With DFT-HSE06, we obtain for v_{Si}–Bi_{Si} in Si-I (in its lowest form at each charge) (remark: the spin is unsure; a charge isn't stable at this strain) a change in defect formation energy at -2% biaxial strain in the (001) plane, most favorable orientation, charge state +1, Fermi level at the VBM of -12 meV.